Computed values

Crystal, Space group, System, experimental value, Theory, Remark, Result
MgZn5S3Te3, P3m1, "neutral S vacancy (site 1 of 3), 36-atom cell", -, HSE06, -, calculated widest gap near the Fermi level 1.374 eV; calculated gap between filled and empty levels 1.374 eV
Ge2As2Te5, "P-3m1, #164", "Re_Te defect (next to 3 As), 1-in-20 replacement", -, rVV10, -, calculated widest gap near the Fermi level 0.444 eV; calculated gap between filled and empty levels 0.000 eV
Cu2LiKCl4, "I222, #23", "neutral Li_Cu defect, 32 atoms per supercell, pure elements as reference", -, PET-OMat-S (machine-learned potential), -, formation energy -2.27 eV
tetragonal scheelite BiVO4, I41/a, "W substituting for V, 1 in 4", -, mBEEF, -, net spin moment of the cell 1 μB; largest spin moment on one atom 0.487 μB
InBi3Sb2Te9, "Cm, #8", -, -, SevenNet-0+D3(BJ) (machine-learned potential), -, volume 32.2 Å³ per atom
Zn2Hg3SeTe4, C2, -, -, vdW-DF-cx, doubtful: it includes the strain energy of another functional's geometry, energy of mixing from Zn5SeTe4 and Hg5SeTe4 in the I-4 structure -7.018 meV/atom
Ba3ScRu2O9, P-3m1, "La substituting for Ba (site 1 of 2), 1 in 6", -, HSE06, -, net spin moment of the cell 1 μB; largest spin moment on one atom 1.929 μB
Fe2Pd8Sb, C2/m, -, -, PBEsol+DMFT, -, largest lasting moment of a d shell in the paramagnet 2.995 μB; largest instantaneous moment of a d shell 3.096 μB
ScHfIr2, P4/mmm, "(110) surface, 4.4 Å film", -, r²SCAN+SOC, -, work function 4.04 eV
InGa7AsP7, Pm, middle pair, -, HSE06, -, lattice constant a 7.848 Å; lattice constant b 7.851 Å; lattice constant c 11.08 Å; shortest distance between the two As atoms 5.489 Å
Ni4Pt4Co, "I4/mmm, #139", "(100)-oriented surface, film 11.9 angstroms in thickness", -, MACE-MPA-0 (machine-learned potential), -, surface energy 2.13 J/m²
NiSe2, P-3m1, "sheet, 1 layer", -, HISS, -, calculated smallest direct gap 1.395 eV
NbSr2O4, "I4/mmm, #139", "(100)-oriented surface, film 4.0 angstroms in thickness", -, PBEsol, -, surface energy 0.89 J/m²
Ag3Sr2BaO6, "C2/m, #12", -, -, MACE-MPA-0 (machine-learned potential), -, transverse speed of sound in a polycrystal 2.530 km/s; elastic Debye temperature 332.4 K
AlRhIrMg, "F-43m, #216", "neutral Ir_Mg defect, 32-atom simulation cell", -, HSE06, -, density of states within about 0.4 eV of the Fermi level 0.248 states/eV per atom
BiInSc4N2, "P-6m2, #187", "neutral V_Bi defect, 32-atom simulation cell", -, HSE06, -, density of states within about 0.4 eV of the Fermi level 0.398 states/eV per atom
ZrCuNaTe3, "Pnma, #62", "Bi_Te defect (next to 2 Na and 3 Zr), 1-in-24 replacement", -, HSE06, -, calculated gap between filled and empty levels 0.000 eV
Al2SiSe, I-42d, "P substituting for Si, 1 in 8", -, r²SCAN+SOC, -, substitution energy -0.60 eV
Cd4Ca3, "Immm, #71", -, -, HSE06, -, formation energy -0.30 eV per atom
L12 triiron aluminide, "Pm-3m, #221", -, Fe3Al (Fm-3m): saturation moment per atom = 1.3 μB, r²SCAN+rVV10, -, net magnetic moment 1.79 μB per atom
Pt2BaSb2, "C2/m, #12", "neutral V_Pt defect (next to 1 Pt and 4 Sb), 40-atom simulation cell", -, r²SCAN+SOC, -, density of states within about 0.4 eV of the Fermi level 0.467 states/eV per atom
LaPS, Pnma, "Sb substituting for P, 1 in 8", -, GAM, doubtful: it includes the strain energy of another functional's geometry, substitution energy 0.63 eV
BaYMn4P4, P4/mmm, "Sb substituting for P (4-fold site), 1 in 16", -, r2SCAN, -, density of states within about 0.4 eV of the Fermi level 0.461 states/eV per atom; spin polarisation near the Fermi level 7.12 %; net spin moment of the cell 33.98 μB; largest spin moment on one atom 2.280 μB
CuB2C8N8, -, sheet, -, r2SCAN, -, ionization potential 9.04 eV